First-principles data

r2SCANh predicts that B₂O₃-II has an E_f of -2.56 eV per atom. Experimentally, B2O3 (amorphous, vitreous) has a formation enthalpy of -1252.2 kJ/mol (298 K).

GGA-PBEsol gives Nd₃Tb₃CrSbTe in P6̄ an E_f of -0.53 eV per atom.

r2SCAN+U+rVV10 predicts that HoCoFeCl₇ in C2/m has an E_f of -1.71 eV per atom.

r2SCAN+U gives BiVO3 in Cc an E_f of -1.93 eV per atom.

r2SCAN+rVV10 predicts that NaV₃O₈ in P2₁/m has an E_f of -2.55 eV per atom.

r2SCAN+rVV10 gives Ca₄TiSi₄O₁₄·5H₂O in P1 an E_f of -2.40 eV per atom.

r²SCAN predicts that Na₄Cu₂NiF₁₀ in P1̄ has an E_f of -2.47 eV per atom.

r²SCAN gives NaLiCuOF₂ in P2₁/c an E_f of -2.24 eV per atom.